First-principles data

HSE06 + SOC predicts that the Ge–Ge₀.₁₅₆₂₅Si₀.₈₄₃₇₅ heterointerface, coherently strained to (110)-oriented Ge has an electron barrier from the first layer into the second of -0.362 eV, a hole barrier from the first layer into the second of 0.476 eV, a calculated first layer's gap of 0.716 eV and a calculated second layer's gap of 0.830 eV.
r²SCAN+rVV10 gives P-3m1 BaMg2P2(10-11) on Pm-3m CsPbBr3(100) a work of separation of 0.672 J/m², a shortest distance across of 2.61 Å and an interface dipole of -0.976 eV.